DFT results

bare (10-10)-oriented wurtzite ZnO substrate, reaction N2H4 → NHNH2* + H* (dissociative adsorption), surface supercell of 1.34 nm²
functional: r2SCAN+rVV10
new H-O bond length in the product: 0.97 angstrom
new N-Zn bond length in the product: 1.92 angstrom